DFT results

neutral Tc atom interacting with a neutral Sn atom in vacuum, lowest-energy state found, with respect to the isolated atoms
functional: scalar-relativistic MP2
remark: not checked against measurements
interaction energy at a separation of 1.8 Å: 6.461 eV
interaction energy at a separation of 2.2 Å: -0.752 eV
interaction energy at a separation of 2.4 Å: -1.521 eV

paired Sc_Ga and O_N substituents at the 180° DW on (10-10) in wz-GaN, (10-10) IDB*, defect charge q = +1, sites (0.333, 0.667, 0) and (-0.333, 0.333, 0) referred to the non-polar parent structure, wall area per defect 99 Å²
functional: r2SCAN+rVV10
minimum O bond length in the lower-energy domain: 2.00 Å
QTAIM (Bader) net charge of O in its favored domain: -1.37 e